Crystal & Space group & Method & 3p-projected electron count per Al site in the occupied bands & Barycentre of the filled part of the Al 3p band referenced to the Fermi energy [eV] \\
\hline
SrCa$_{2}$Al$_{2}$ & C2/m, No. 12 & r2SCAN & 3.1 & -1.59 \\